DFT results

| Crystal | System | Method | Remark | Result |
|---|---|---|---|---|
| wurtzite ZnO, 180° domain wall, (112̄0) wall plane | armchair IDB, -2% biaxial strain in the c-plane | LDA on r2SCAN+rVV10 geometries | not checked against measurements | σ_DW 248.4 mJ/m²; domain-wall migration barrier per unit area 191.4 mJ/m² |
| the gas-phase dissociative electron attachment e⁻ + SiH3(NMe2) → SiH3⁻ + NMe2 | - | B2GP-PLYP-D3(BJ)//ωB97X-D3(BJ) | not checked against measurements | thermochemical reaction threshold ΔE(0 K) 2.55 eV |
| monoclinic HfO₂ | complex formed by fluorine substituting for oxygen and an interstitial hydrogen atom, 3-fold Hf-coordinated O site, mean distance 2.08 Å, total magnetic moment 1 μB for q = -1 and 0 μB for q = -2, metastable configuration for q = -2 | r2SCAN + one-dimensional multiphonon theory with HSE06 coupling | one charge is never the lowest (negative U); one charge would lose its carrier to a band; such values missed their lab check badly, and real capture can be far faster | direct multiphonon electron capture cross-section at room temperature, charge state -1 4.1e-22 cm² |
| amorphous In-Ga oxide (In:Ga = 3:1) | Ga atom (bonded to 4 O at 1.83 to 1.86 Å), defect-free, quenched sample 3 | r2SCAN with semicore states | such values missed their lab check; a learned potential made the glass | C_Q(⁷¹Ga) -15.4 MHz |
| [Zr(CH₄N₂O)(OH)₄(H₂O)] in water | distorted octahedral, singlet, ligand bound by 1 carbonyl O; ligand, in any protonation state: urea | ωB97M-V/SMD//B3LYP-D4 with no outer waters | - | IAO partial charge of Zr 1.68 e; intrinsic atomic orbital charge on the urea ligand 0.17 e; mean q_IAO per OH ligand -0.50 e; sum of IAO atomic charges over the coordinated water molecule 0.16 e; intrinsic atomic orbital (IAO) charge of the most positive hydrogen 0.433 e |
| a single Sb adatom at a close-packed step of Mo(110) | - | DFT-PBEsol | not checked against measurements | adsorption energy of the adatom attached to the step from the lower terrace, free-atom reference (negative = bound) -5.581 eV |
| the reactant complex of the gas-phase ligand exchange Ir(C2H4)2Cp + AlH3 → IrH(C2H4)2 + AlH2Cp | singlet | ωB97X-D3(BJ) | - | r(Ir–C) of the scissile bond 2.20 Å; Mayer bond index of the Ir-C bond that the reaction cleaves 2.07; r(Al–H) of the scissile bond 1.61 Å; Mayer bond index of the Al-H bond that the reaction cleaves 0.94; Ir–H separation for the bond created by the reaction 3.40 Å; Mayer bond order (MBO) of the Ir–H bond created during the reaction 0.00 |
| amorphous In-Ga-Zn oxide (In:Ga:Zn = 2:1:1) | Ga atom (bonded to 5 O at 1.81 to 2.16 Å), defect-free, quenched sample 7 | DFT (r2SCAN) | such values missed their lab check; a learned potential made the glass | C_Q(⁷¹Ga) 18.7 MHz; EFG tensor asymmetry 0.61 |
| Xe + Lu system (two neutral atoms in free space) | lowest electronic state found, relative to the separated-atom limit | scalar-relativistic ωB97M-V | not checked against measurements | interaction energy ΔE_int at 2.6 Å 1.300 eV; interaction energy ΔE_int at 2.8 Å 0.696 eV; interaction energy ΔE_int at 3 Å 0.376 eV; interaction energy ΔE_int at 3.25 Å 0.170 eV; interaction energy ΔE_int at 3.5 Å 0.065 eV; interaction energy ΔE_int at 3.75 Å 0.009 eV |
| the gas-phase ion-pair formation e⁻ + MoO2Cl2(NHMe2) → MoOCl2(NHMe2)⁺ + O⁻ + e⁻ | - | ωB97M-V//ωB97X-D3(BJ) | not checked against measurements | thermochemical reaction threshold ΔE(0 K) 11.14 eV |
| amorphous SiOC (9 at.% C, no H, modeled as Si₄₂C₁₀O₆₄) | one He atom, most stable site in a single supercell, center 3.01 Å from the nearest unperturbed host atom, shortest guest–host distance d(He–O) = 3.01 Å, static | r2SCAN+rVV10 | the glass is a bond-switching model | ω_harm of the guest (highest mode, fixed host) 120 cm-1; harmonic wavenumber ν̃ of the 2nd highest guest mode in a rigid glass matrix 90 cm-1; harmonic vibrational frequency of the guest's 3rd highest mode with the glass atoms frozen 70 cm-1 |
| HCO on Si-terminated TaSi₂(101̄2) | - | rev-vdW-DF2 | this method missed its lab check | formation energy (gas-phase references: CH₄, H₂O, H₂) 1.11 eV |
| gaseous Ge(O)H | name: hydridooxogermanium | CCSD(T)//ωB97X-D3(BJ) | not checked against measurements | ionization energy without geometry relaxation 9.74 eV; adiabatic ionization potential with rearrangement of the cation 5.69 eV; EA_vert 2.04 eV; AEA 2.21 eV; vertical detachment energy of the anion 2.31 eV |
| the aqueous cleavage of the Si-N bond of Si(OPO(OH)2)(OH)2-NHSiH3 (a cluster model of nitride in phosphoric acid) by OH⁻ | 3 further explicit waters, etchant at 1 mol/L, associative path | ωB97M-V/SMD//B3LYP-D4 | this method missed its lab check | complexation free energy at 25 °C (reactant complex minus separated reactants) -91.8 kJ mol⁻¹; Gibbs free energy of the first transition state (Si-O bond formation and H transfer) relative to the separated reactants at 25 °C -34.1 kJ mol⁻¹; ΔG_IM relative to the sum of the isolated reactants (adduct intermediate, T = 25 °C) -92.8 kJ mol⁻¹; relative free energy of TS2 at 25 °C (Si-N cleavage, separated reactants taken as zero) -77.7 kJ mol⁻¹; relative Gibbs energy of the post-reaction complex (25 °C, separated reactants as zero) -115.9 kJ mol⁻¹ |
| a-SiO₂ with a surface OH coverage of 4.1 per nm² | reaction Ru(C6H6)(chd) → Ru(C6H6)* + chd (Ru(C6H6)(chd) = (benzene)(1,3-cyclohexadiene)ruthenium) at a full inhibitor layer of (dimethylamino)trimethylsilane (bound by SiMe3(NMe2) + H* → SiC3H9* + C2H7N; 2.8 per nm²), surface cell area 1.45 nm², p = 10 Pa | transition-state theory on HSE06-D3(BJ)//r2SCAN+rVV10 | not checked against measurements; a higher saddle may lie on the way; from a constrained structure, not a true saddle; one patch of a glass that a learned potential made; the constraint may raise the top; the slab has a lower form; the true top may be higher; with estimated vibrations | Arrhenius activation energy of the reaction from the adsorbed state at 250 °C 4.60 eV; log10(k/s⁻¹) from the adsorbed state at 250 °C -31.5; log10 of the reaction probability at 250 °C -44.0 |
| Cu_4 cluster on hydroxylated α-Al₂O₃(0001) with 15.3 bridging OH groups per nm² | adsorption only, no surface reaction | rev-vdW-DF2 | the same calculation in r2SCAN+rVV10 missed its lab check; the flat form isn't level | energy of the heaped or upright form less the flat-lying form -0.89 eV |
| ZrO₂:(Mg,Ta) in the polar Pca2₁ phase, on 3.12% and 6.25% of cation sites respectively | zero stress, single Zr₂₉Ta₂MgO₆₄ SQS, single domain, axis 1 ∥ long axis, axis 3 ∥ P (fluorite reference) | r2SCAN+rVV10 | not checked against measurements | elastic stiffness constant C44 86 GPa; elastic stiffness constant C55 86 GPa; elastic stiffness constant C66 122 GPa |
| NH₃-mediated Si–N bond cleavage in the Si(NH₂)₂F-NHSiH₃ cluster model of SiN_x in water | plus 3 explicit H2O, etchant conc. 1 M, proceeding associatively | r2SCAN-D4/SMD//B3LYP-D4 | this method missed its lab check; probably overstates the barrier, as another protonated group would leave first; ωB97M-V's Si-N barriers are far below those from measured etch rates | Gibbs free energy of activation ΔG‡ at 25 °C for the greatest climb from the reactants or any previously reached minimum 91.0 kJ mol⁻¹; common logarithm of the transition-state theory (TST) rate per bond per second in 1 molar etchant at 25 °C -3.1 |
| reaction [RuO(OH)₄] + HF ⇌ [RuO₂F(OH)(H₂O)] + H₂O in aqueous solution | - | LC-ωPBE-D3(BJ)/SMD//B3LYP-D4 with no outer waters | not checked against measurements, and ωB97M-V/SMD's mean absolute error on binding constants is 8.1 log units | log K_eq at 25 °C 0.7 |
| clean (110) surface of tungsten | reaction [C5H14NSi]* + Ta(NMe2)5 → NMe2* + [C5H14NSi]Ta(NMe2)4* (Ta(NMe2)5 = pentakis(dimethylamido)tantalum) at a full inhibitor layer of (dimethylamino)trimethylsilane (bound by SiMe3(NMe2) → SiC5H14N* + ½ H2; 2.0 per nm²), surface cell area 1.48 nm², p = 10 Pa | transition-state theory on r2SCAN+rVV10 | not checked against measurements; from a constrained structure, not a true saddle; with estimated vibrations | log10 of the prefactor of the reaction from the adsorbed state in s⁻¹ at 250 °C 9.6; log10(k/s⁻¹) from the adsorbed state at 250 °C -33.1 |
| anatase (TiO₂) | yttrium substituting for titanium, in the q = -1 charge state | DFT (r2SCAN) | such values missed their lab check | initial-state O 1s core-level binding-energy shift relative to the perfect crystal, averaged over 4 atoms 2.1 Å from the defect center -0.33 eV; initial-state O 1s core-level binding-energy shift relative to the perfect crystal, averaged over 2 atoms 2.2 Å from the defect center -0.40 eV; O 1s binding energy shift relative to defect-free bulk in the initial-state approximation (single atom 3.9 Å from the defect centre) -0.06 eV; initial-state O 1s core-level binding-energy shift relative to the perfect crystal, averaged over 2 atoms 4.4 Å from the defect center -0.27 eV |
| clean (0001) surface of ruthenium | (cyclopentadienyl)tris(dimethylamido)hafnium adsorbed on a full inhibitor layer of 3-hexyne (bound by hexyne → C6H9* + ½ H2; 3.2 per nm²), less one molecule per cell,, in-plane cell area 1.57 nm² | r2SCAN+rVV10 | not checked against measurements | adsorption energy of the intact molecule, negative when bound -0.77 eV |
| clean Si(001)-(2×1) with one As substituted at the closest like top-layer site that is not bonded to the reaction site | reaction SiH2Cl2(g) → SiHCl2* + H* (dissociative adsorption) at the two atoms of one dimer (bare Si and bare Si), in-plane supercell area 2.36 nm² | transition-state theory on HSE06-D3(BJ)//r2SCAN+rVV10 | r2SCAN+rVV10 missed its lab check on barriers | log10 r (r in s⁻¹ per free site), from the gas phase at 1 Torr and 400 °C 3.5; log10 r (r in s⁻¹ per free site), from the gas phase at 1 Torr and 600 °C 3.0; log10 r (r in s⁻¹ per free site), from the gas phase at 1 Torr and 800 °C 2.8; log10 r (r in s⁻¹ per free site), from the gas phase at 1 Torr and 1000 °C 2.6; log₁₀ of the first-order rate constant for reaction from the adsorbed state, in s⁻¹, at 400 °C 11.0; log₁₀ of the first-order rate constant for reaction from the adsorbed state, in s⁻¹, at 600 °C 11.2 |
| Ge(111), with one H on each top Ge atom | etch step (*Ge)3GeH + HF(g) + HF(g) → (*Ge)3GeF + HF(g) + H2(g) (HF replacing H, with a second HF as the proton's relay), 1.25 nm² cell | r2SCAN+rVV10 | - | dipole change Δμ per cell along the outward surface normal (TS minus starting surface) -0.36 e Å; transition-state Hirshfeld charge of the reacting germanium atom 0.18 e; Δμ per cell along the outward normal (final minus initial surface, any gaseous product removed) -0.22 e Å |
| O vacancy with added 2 F near the interface of amorphous SiO₂ on amorphous InGaZnO₄ (model 2) | 5.7 Å from interface 1 on the amorphous SiO₂ side | hybrid DFT (HSE06) | one site in one model; not checked against measurements | E_bind(2 F) referenced to free atoms, positive for binding, q = 0 for both initial and final states 10.51 eV; passivation energy gain relative to 2 free F atoms (positive = bound), for the Fermi level at E_V in a-InGaZnO₄ 7.22 eV; total energy gain from adding 2 free F atoms, with the Fermi level in the middle of the gap of amorphous InGaZnO₄ 9.84 eV; total detachment energy of 2 F to free atoms, Fermi level at the conduction band edge of amorphous InGaZnO₄ 10.51 eV |
| Co(CO)₂ adsorbed on the Co(0001) surface | - | RPBE//rev-vdW-DF2 | the same calculation in rev-vdW-DF2 missed its lab check | E_form using solid Co and CH₄, H₂O and H₂ gases as references 3.94 eV |
| orthorhombic (Pca2_1) Hf₀.₅Zr₀.₅O₂(001) ferroelectric capacitor with Mo(110) electrodes at zero bias | t_FE = 10 cation layers, cation-ordered, Mo (bcc) strained to the FE, abrupt interfaces, single domain, P referenced to Fm-3m fluorite | TASK on r2SCAN+rVV10 geometries | the same calculation in r2SCAN+rVV10 missed its lab check; includes any change in the interface's bonding | change in electron Schottky barrier height on polarization reversal (P away from minus toward the electrode) 0.20 eV |
| MgO | complex formed by a vacancy on the magnesium sublattice and an interstitial hydrogen atom, charge -1, C4v symmetry, atom: the defect's H, with 1 O as neighbours | DFT (r2SCAN) | - | highest single-atom vibrational wavenumber with all other atoms frozen 3370 cm-1; Einstein-oscillator wavenumber ν̃_E for one atom vibrating along its second-stiffest axis in an otherwise rigid lattice 806 cm-1; Einstein wavenumber along the softest principal axis (all other atoms fixed) 803 cm-1 |
| gaseous MoCp(NH2)2⁺ | triplet, cation of: diamido(cyclopentadienyl)molybdenum | PBE0-D3(BJ)//ωB97X-D3(BJ) | a ground state's spin is unsure | triplet-to-singlet electronic energy change 0.34 eV |
| one fluorine atom introduced into the amorphous Ti₃₅Al₁₅N₅₀ structure | in one cell, at the most stable site, with nearby atoms Al 1.81, Ti 2.05, N 2.52 Å away | DFT (r2SCAN) | a most stable site has a host atom moved to another place, and a lower one may have been missed; a learned potential made the glass | Bader effective charge of F -0.90 e; F partial volume (approx.) 9.6 Å^3; change in the cell's magnetic moment on adding F 0.06 μB; largest displacement of any host atom (here N) 2.30 Å |
| O + Fe system (two neutral atoms in free space) | lowest electronic state found, head-on collision, vs. center-of-mass energy | scalar-relativistic MP2 | not checked against measurements; far from CCSD(T), as second order isn't enough | minimum interatomic separation R_min in a collision at 1 eV 1.219 Å; minimum interatomic separation R_min in a collision at 3 eV 1.173 Å; minimum interatomic separation R_min in a collision at 10 eV 1.072 Å |
| a-In₂O₃ | O atom (bonded to 4 In; 3.77 Å from the defect) at interstitial H (charge +1; as a hydroxyl; nearest metals In at 2.9 Å, In at 2.9 Å, In at 2.9 Å, In at 3.1 Å and In at 3.1 Å) | HSE06 on r2SCAN geometries | such values missed their lab check; a learned potential made the glass | ¹⁷O QCC (C_Q) 1.17 MHz |